Ba2SnO4 (P21/m)
functional: r2SCAN meta-GGA
remark: doubtful
directionally averaged hole effective mass (harmonic mean): 2.201 m0

orthorhombic TaNbRu3 (No. 63)
functional: MS-PBEl
density of electronic states g(E) within roughly 0.2 eV on either side of the Fermi level: 0.621 states/eV per atom

tetragonal Cu4S3O (No. 121), under 5 GPa pressure
functional: PET-MAD-S 1.6 (machine-learned potential)
remark: without LO-TO splitting
ω_max(Γ): 434 cm^-1

RbHgScF6 (P312), +2.4% uniaxial strain along [11-20]
functional: vdW-DF-C09
total energy per atom referenced to zero strain: 0.852 meV/atom
uniaxial stress σ (positive in tension): 0.671 GPa

tetragonal Mg2PbSiSb4 (No. 82), (001) in-plane biaxial strain of -1.6%
functional: r2SCAN meta-GGA
out-of-plane strain normal to (001): 1.917 %

monoclinic Zr3TiP2Te4 (No. 6)
functional: LDA (VWN)
density of electronic states g(E) within roughly 0.2 eV on either side of the Fermi level: 0.445 states/eV per atom

monoclinic CrBiO4 (No. 15)
functional: r2SCAN meta-GGA
density of electronic states g(E) within roughly 0.4 eV on either side of the Fermi level: 0.247 states/eV per atom
spin polarization P close to the Fermi level: 99.83 %
maximum local spin moment: 0.867 μ_B

Si2CGe (Pmm2), -2.25% uniaxial strain along [010], other dimensions held
functional: HSE06 hybrid DFT
total energy per atom referenced to zero strain: 6.368 meV/atom
uniaxial stress σ (positive in tension): -5.985 GPa